Computed values

formula	space group	system	method	result
VNa3Br6	C2	neutral vacancy on the bromine sublattice (v_Br) (site 2 of 3), 30-atom simulation cell, with respect to the elemental phases	r²SCAN	formation energy 1.97 eV
SrAu3Ag2	P6/mmm	neutral Au vacancy, 36-atom cell	r2SCAN+SOC	density of states within about 0.4 eV of the Fermi level 0.351 states/eV per atom